Simulation summary

Task: estimate the phonons alone in r2SCAN, at 300 K result for nickel disilicide (Fm$\bar{3}$m).
Answer: electron mean free path λ at 300 K (r2SCAN, with any SOC correction) 14.0 nm and phonon-limited electrical resistivity at 300 K (r2SCAN, including any spin-orbit correction) 11.69 micro-ohm cm

Q: What does r2SCAN meta-GGA give for CaW$_2$Al$_4$ (I4/mmm)?
A: The formation energy per atom is -0.19 eV per atom.

Q: What does HSE06, of the electrons alone, at long wavelengths give for orthorhombic Y$_2$TiO$_5$ (Pnma)?
A: The double refraction is 0.027 and the refractive index is 1.965.

Q: What does r2SCAN+rVV10 give for Pd$_2$GaTe (Pmmn)?
A: The cell volume per atom is 18.7 Å³/atom.

Q: What does r2SCAN+rVV10 give for the (112) Cu$_2$TeSe$_2$ surface (C2/m)?
A: The E$_{surf}$ is 0.07 J m⁻².

Q: What does r2SCAN meta-GGA give for the (081) Mg$_5$Zn$_6$ surface (Cmmm)?
A: The E$_{surf}$ is 0.82 J m⁻².

Task: estimate the harmonic phonons in HSE06 (as a correction to r2SCAN's, with PBEsol+U's Born charges) result for Ba4MnTiO8 (Cmmm).
Answer: average phonon frequency (HSE06) 284.8 cm-1, ZPE (HSE06) 53.0 meV atom⁻¹, wavenumber of the softest cell-doubling phonon with the HSE06 hybrid functional (negative when imaginary) 23 cm-1 and phonon ω$_{max}$ (HSE06) 714 cm-1

Q: What does r2SCAN+rVV10 give for Sr$_3$Pd$_3$Sn (Cmcm)?
A: The modulus of elasticity in shear is 20 GPa and the E-modulus is 53 GPa.

Q: What does r2SCAN+rVV10 give for AgAlSnSe$_4$ (I$\bar{4}$)?
A: The ρ is 5.06 g/cm3, the formation energy with respect to competing phases is 14 meV atom⁻¹ and the crystal binding energy relative to isolated atoms is 3.61 eV per atom.

Task: estimate the r2SCAN meta-GGA result for Pr2Dy3Si4 (P21/c).
Answer: modulus of elasticity in shear 46 GPa and E-modulus 116 GPa

Q: What does r2SCAN meta-GGA give for the (0001) MgFe$_6$Ge$_6$ surface (P6/mmm)?
A: The E$_{surf}$ is 1.30 J m⁻².

Task: estimate the Meep, on r2SCAN with the gap of HSE06 result for GaSbO4 (Cmmm).
Answer: WGP extinction ratio at λ = 193 nm 8.9 dB and WGP transmittance T at λ = 193 nm 59 %

Q: What does DFT (PBEsol) give for Cu4SnGe (Cmcm)?
A: The bulk modulus B is 123 GPa.

Q: What does r2SCAN meta-GGA give for Ni$_3$RhSi$_4$ (P2$_1$/m)?
A: The degree of current spin polarization (negative when minority-spin dominated) is 0.00 %, the lowest Drude plasma frequency in any crystal direction is 2.47 eV, the maximum directional plasma frequency ω$_p$,max is 4.64 eV, the ρλ is 17.6 10⁻¹⁶ Ω m², the best-axis ρλ product is 12.9 10⁻¹⁶ Ω m² and the product of bulk resistivity and mean free path along the least favourable axis is 43.5 10⁻¹⁶ Ω m².

Task: estimate the r2SCAN meta-GGA result for Sr2YSbO6 (P21/c).
Answer: magnetization M 0.00 μB per atom

Q: What does r2SCAN+rVV10 give for MgZnSnO$_4$ (Imma)?
A: The magnetization M is 0.00 μB per atom.